Q: What does transition-state theory on rev-vdW-DF2//r2SCAN+rVV10 give for the reaction O-H* + SiPh(OMe)3 → O-SiPh(OMe)2* + MeOH (first ligand exchange) on α-phase Al₂O₃(0001) surface after hydroxylation, with an areal density of bridging OH of 15.3 nm⁻² (surface supercell of 1.37 nm²) (remark: r2SCAN+rVV10 missed its lab check on barriers; a higher saddle may lie on the way)?
A: The log10 of the rate constant in s⁻¹ from the adsorbed state at 100 °C is -3.0, the log10 of the rate constant in s⁻¹ from the adsorbed state at 200 °C is 0.2, the log10 of the rate constant in s⁻¹ from the adsorbed state at 300 °C is 2.3 and the log10 of the rate constant in s⁻¹ from the adsorbed state at 400 °C is 3.8.